Computed values

Formula  Case  Method  Remark  Energy of the transition state less that on the clean surface, both relative to the gas [eV]
elementary step Si₂H₆* → 2 SiH₃* on a NiSi(111) slab exposing both Ni and Si and precovered with 8.6 CO/nm²  supercell area of 1.16 nm²  r²SCAN+rVV10//rev-vdW-DF2  the same calculation in rev-vdW-DF2 missed its lab check on clean surfaces' barriers; the saddle has no imaginary mode on a rigid slab; the surface itself rearranges; the layer rearranges into a higher form than its reference, and a lower one may exist; DFT didn't follow the whole path; it binds differently on the clean surface  1.55
reaction Rh(C2H4)2(acac)* → Rh(C2H4)(acac)* + C2H4* on Rh(111) precovered with 23.5 B per nm²  1.57 nm² cell, acac: acetylacetonate  optB88-vdW//rev-vdW-DF2  the same calculation in rev-vdW-DF2 missed its lab check on clean surfaces' barriers; the layer has a lower arrangement that the search missed; the surface itself rearranges; the search may have missed a lower arrangement of the layer; it binds differently on the clean surface; the clean surface's value is doubtful  0.32